LAK predicts that the (100) surface of Ge2Si5 (C2/m) (15.7 Å film, hydrogen-capped) (remark: doubtful: it includes the strain energy of another functional's geometry) has a surface energy γ relative to the bulk crystal and gas-phase H₂ of 0.299 J/m².

SevenNet-0 (machine-learned potential) gives Rh-site Cu (8-fold site) in rhombohedral GaRh₄Sc₃ (R3̄m) (1 in 16) a ΔE_sub of 1.39 eV.

PBEsol gives orthorhombic Rh₅Si₃(0 1 0) (Pbam) (15.2 Å film) an electronic DOS in a window of about ±0.2 eV centered on the Fermi energy of 0.586 states/eV per atom.

r2SCAN+D3(BJ) predicts that Ta-site Sc in rhombohedral S₂Ta (R3̄m) (14.3% Sc) (remark: doubtful: the cells may differ in a second way, such as a distortion that only some of them made, so their differences needn't come from the stated change) has an electronic DOS in a window of about ±0.4 eV centered on the Fermi energy of 0.304 states/eV per atom.

DD-RSH-CAM gives monoclinic Cd₃Mg₃S₂Se₄ (Cm) a calculated maximum bandgap in the neighbourhood of the Fermi energy of 3.360 eV and a calculated energy of the lowest unoccupied state relative to the highest occupied state of 3.360 eV.

PBEsol gives orthorhombic MgO₂Sn(0 1 0) (Ama2) (9.3 Å film) an electron affinity χ of 2.70 eV.

HSE06 predicts that Cu-site Pd (next to 5 Al, 2 Cu and 3 Pt) in monoclinic Al₄Cu₃Pt₂ (P2/m) (1 in 12) has an electronic DOS in a window of about ±0.4 eV centered on the Fermi energy of 0.284 states/eV per atom.

PBEsol gives trigonal CaF₆NaY (P3) a calculated maximum bandgap in the neighbourhood of the Fermi energy of 7.610 eV and a calculated energy of the lowest unoccupied state relative to the highest occupied state of 7.610 eV.